First-principles data

compound, system, functional, remark, ¹⁷O quadrupole coupling constant (C_Q) [MHz]
amorphous InGaZnO4 of low density (5.53 g/cm³), "O atom (bonded to 1 In, 1 Ga and 1 Zn; 3.34 Å from the defect) at interstitial H (charge -1; as H on metal; nearest metals In at 1.8 Å, In at 2.1 Å, Zn at 2.9 Å, In at 3.4 Å and In at 3.5 Å)", HSE06 on r2SCAN geometries, such values missed their lab check; a learned potential made the glass; usually not the lowest form at this charge, 5.49